Computed values

When a Si vacancy near the interface of pseudomorphic Si0.5Ge0.5 on Si(001) (d = 0.7 Å into Si from interface 1, site coordinated by 1 Ge and 3 Si atoms) is calculated with TASK (remark: one site in one model; the defect moves or rebonds away from this site; the same calculation in HSE06 missed its lab check), the transition level above valence band of Si0.5Ge0.5 (-1/-2) is 0.41 eV.